Q: What does r²SCAN+rVV10//rev-vdW-DF2 give for *Mo(CH2CHCH2)4 + *O → *Mo(CH2CHCH2)3(CH2CHCH) + *OH on Mo(110) (remark: the same calculation in rev-vdW-DF2 missed its lab check)?
A: The activation barrier with respect to the separately adsorbed reactants is 1.38 eV.